Simulation summary

Crystal & Space group & Theory & Result \\
\hline
full-Heusler Co$_2$FeAl & - & r2SCAN, from the Fermi surface & mean plasma frequency 5.71 eV \\
(101) PbNi$_7$Ta$_{16}$O$_{48}$ surface & P$\bar{1}$ & r2SCAN+U & surface energy γ 1.24 J m-2 \\
Y$_2$BiO$_2$ & I4/mmm & r2SCAN+rVV10 & volume per atom 19.9 Å3/atom \\
Sc$_3$Ru$_2$Zn & P4/mmm & r2SCAN & elastic shear modulus 52 GPa; modulus of elasticity 136 GPa \\